DFT results

HfO2 (Pca21), Ta on Hf's site, charge -2, spin 1/2, about C1 symmetry, nucleus: Ta with 6 O at 2.06 to 2.37 Å, part of the defect and with the most spin by HSE (remark: transition-metal guests' couplings missed their lab check; this charge is never the stable one; the electron may be partly the host's own; the orbital term is left out, and may be large; the isotropic part lacks core polarization; in a test radical the isotropic part was over 25% off the all-electron value) → axial ¹⁸¹Ta hyperfine coupling b (A∥ = a + 2b) 46.6 MHz